PET-OMat-S (machine-learned potential) predicts that HgZn₅Te₆ in No. 6 has a wavenumber of the lowest-lying optical phonon at the Brillouin zone centre (negative if imaginary) of 21.72 cm-1. SevenNet-l3i5 (machine-learned potential) gives a free-standing 2D crystal of SnO (in-plane strain: +1%, biaxial) a wavenumber of the lowest-lying optical phonon at the Brillouin zone centre (negative if imaginary) of 89.57 cm-1. DFT (PBEsol) gives Mg₂CdZnO₄ in No. 123 ((110)-plane biaxial strain: -1%) a wavenumber of the lowest-lying optical phonon at the Brillouin zone centre (negative if imaginary) of 115.4 cm-1. DFT-LDA predicts that Na4AsBr in I4/mmm has a wavenumber of the lowest-lying optical phonon at the Brillouin zone centre (negative if imaginary) of 14.04 cm-1. DFT-LDA predicts that Ag₂Y in No. 227 has a wavenumber of the lowest-lying optical phonon at the Brillouin zone centre (negative if imaginary) of 57.43 cm-1. MACE-MPA-0+D3(BJ) (machine-learned potential) predicts that a free-standing 2D crystal of Hf₃TiS₈ has a wavenumber of the lowest-lying optical phonon at the Brillouin zone centre (negative if imaginary) of 33.86 cm-1. revPBE gives ZrO₂ in No. 137 a wavenumber of the lowest-lying optical phonon at the Brillouin zone centre (negative if imaginary) of 54.19 cm-1. DFT-LDA gives AgCuS in No. 63 (-3.6% biaxial (010) strain at constant perpendicular cell length) (remark: doubtful: it relaxed to a cell whose proportions differ from the given one's by over 8%) a wavenumber of the lowest-lying optical phonon at the Brillouin zone centre (negative if imaginary) of 36.95 cm-1. r2SCAN meta-GGA gives LaRh3B in Pm-3m (+2.25% uniaxial strain along [001]) a wavenumber of the lowest-lying optical phonon at the Brillouin zone centre (negative if imaginary) of 63.22 cm-1. PET-OMat-S (machine-learned potential) gives TiNiAl₂ in No. 31 a wavenumber of the lowest-lying optical phonon at the Brillouin zone centre (negative if imaginary) of 99.20 cm-1. SevenNet-l3i5 (machine-learned potential) predicts that Ba2PbSnSe6 in P4/mmm has a wavenumber of the lowest-lying optical phonon at the Brillouin zone centre (negative if imaginary) of -66.45 cm-1. MACE-MPA-0 (machine-learned potential) gives In₂AlAs₃ in No. 119 (-2% [110] uniaxial strain) a wavenumber of the lowest-lying optical phonon at the Brillouin zone centre (negative if imaginary) of 55.13 cm-1.